crystal  space group  case  lab value  theory  remark  result
ordered Hg₀.₂₅Mg₀.₇₅S₀.₅Te₀.₅  P3m1  -  -  DFT (PBEsol)  -  formation energy -0.8 eV per atom
BiSb  R3m  -  -  PBE0@PBE  -  theoretical smallest direct gap 0.960 eV
MgY₂Te₄  P-6m2  -  -  DFT (PBE)  -  lattice constant a 5.225 Å; lattice constant c 12.09 Å
Pt₂Al₃(10-10)  P-3m1  14.6 Å film  -  DFT (PBE)  doubtful: it includes the strain energy of another functional's geometry  surface energy 1.8 J/m²
ordered Zr₀.₅Ti₀.₅FeH  Amm2  -  -  MACE-MPA-0 (machine-learned potential)  -  shear modulus (Hill average) 49.79 GPa; Young's modulus (Hill average) 134.6 GPa
AlB₂P₂As(11-20)  P3m1  5.2 Å film  -  r2SCAN+D3(BJ)  -  work function 5.4 eV
TaMoC2  P-6m2  (11-20) surface, 7.4 Å film  -  DFT (PBEsol)  -  work function 4.2 eV
ordered Hf₀.₆Zr₀.₄N  R-3m  neutral hafnium vacancy defect (VHf) (site 1 of 2), 40-atom cell  -  r2SCAN+rVV10  -  density of states within about 0.4 eV of the Fermi level 0.273 states/eV per atom
Ge₂SiN₄  I-42d  -  -  DFT (r2SCAN)  -  lattice constant a 6.726 Å; lattice constant c 6.613 Å
W₄Ag(010)  Fmmm  8.9 Å film  -  DFT (PBE)  -  mean distance to the nearest neighbour 2.675 Å; distance between the film's outermost nuclei 7.184 Å; shortest distance between two atoms 2.559 Å
SnCu  -  slab model of the (10-10) surface, about 11 Å thick, with Pt for the outermost Sn  -  DFT (LDA)  -  density of states within about 0.2 eV of the Fermi level 0.357 states/eV per atom
SiC(100)  Ama2  7.2 Å film  SiC (hexagonal, P63mc): mean surface energy = 3 J/m²  AM05  doubtful: it includes the strain energy of another functional's geometry  surface energy 0.8 J/m²
L10 CoPt(110)  -  11.3 Å film  -  DFT (PBEsol)  -  magnetic moment 1.1 μB per atom
Cs12O2Br5Cl3  R32  -  -  DFT (PBE)  -  electron effective mass 0.38 electron masses
TaW2Mo2  Fmm2  (010) surface, 6.8 Å film  -  DFT (PBE)  -  theoretical band gap 0.0 eV
PdNiGaAs  Pmn2₁  -  -  r2SCAN+SOC  -  density of states within about 0.4 eV of the Fermi level 0.334 states/eV per atom
AlAs  -  slab model of the (110) surface, about 12 Å thick  -  HSE06@PBE  -  theoretical band gap 1.7 eV
ZrTi4N5  C2/m  -  -  DFT (r2SCAN)  -  lattice constant a 10.12 Å; lattice constant b 3.047 Å; lattice constant c 7.480 Å
Na₃AsS₄(001)  P-42₁c  14.4 Å film  -  rev-vdW-DF2  -  theoretical smallest direct gap 1.620 eV
ordered W₀.₅Mo₀.₅S₂  P-6m2  iodine at the sulfur position (IS) (next to 3 W), 1 in 16  -  DFT (LDA)  doubtful: it includes the strain energy of another functional's geometry  substitution energy 2.4 eV
Sc2InN3  I4/mmm  Si substituting for N (next to 4 In and 2 Sc), 1 in 15  -  DFT (PBE)  doubtful  net spin moment of the cell 1 μB
NaFeAs(100)  P4/nmm  3.9 Å film  -  PET-OMat-S (machine-learned potential)  -  surface energy 0.7 J/m²
SrMg₂Sb₂  P-3m1  silver at the magnesium position (AgMg), 1 in 12  -  PBE+D3(BJ)  doubtful: it includes the strain energy of another functional's geometry  substitution energy 1.3 eV
ordered Rb₀.₅K₀.₅Br₀.₅I₀.₅  R3m  sulfur at the bromine position (SBr), 1 in 7  -  vdW-DF-C09  -  net spin moment of the cell 1 μB; largest spin moment on one atom 0.850 μB